First-principles data

Q: What does DD-PBE0 on HSE06 geometries give for interstitial hydrogen paired with gold at a substitutional site (H_i–Au_Si) in diamond cubic Si (charge -1, spin 1/2, about C1 symmetry, nucleus: Si with 4 Si at 2.36 to 2.37 Å, 7.72 Å from the atom with the most spin) (remark: the isotropic part lacks core polarization)?
A: The isotropic hyperfine constant a(²⁹Si) is -24.3 MHz and the axial spin-dipolar term b of the ²⁹Si A-tensor (A∥ = a_iso + 2b) is -4.10 MHz.

Q: What does DD-PBE0 on HSE06 geometries give for interstitial platinum (Pt_i) in beta-Si3N4 (charge +1, spin 1/2, about Ci symmetry, nucleus: Si with 4 N at 1.73 to 1.74 Å, 5.65 Å from the atom with the most spin, mean of 2 alike) (remark: the isotropic part lacks core polarization)?
A: The isotropic hyperfine constant a(²⁹Si) is -0.55 MHz and the axial spin-dipolar term b of the ²⁹Si A-tensor (A∥ = a_iso + 2b) is -0.18 MHz.

Task: estimate the PBEsol on HSE06 geometries result for a vacancy of C next to a vacancy of Si in 4H-SiC (P63mc) (4H polytype, charge +1, spin 3/2, on the hexagonal site of C and the hexagonal site of Si, about C3v symmetry, nucleus: Si with 4 C at 1.85 to 1.89 Å, 1.85 Å from the atom with the most spin, mean of 3 alike) (remark: a state with opposed spins is lower; not HSE06's ground state; not a gapped ground state in this method; the isotropic part lacks core polarization).
Answer: isotropic hyperfine constant a(²⁹Si) 8.05 MHz and axial spin-dipolar term b of the ²⁹Si A-tensor (A∥ = a_iso + 2b) 0.06 MHz

Q: What does HSE06 give for N on O's site next to a vacancy of O in Si2N2O (Cmc21) (charge 0, spin 1/2, about Cs symmetry, nucleus: Si with 4 N at 1.69 to 1.73 Å, 1.69 Å from the atom with the most spin, mean of 2 alike) (remark: the isotropic part lacks core polarization)?
A: The isotropic hyperfine constant a(²⁹Si) is 32.2 MHz and the axial spin-dipolar term b of the ²⁹Si A-tensor (A∥ = a_iso + 2b) is -1.10 MHz.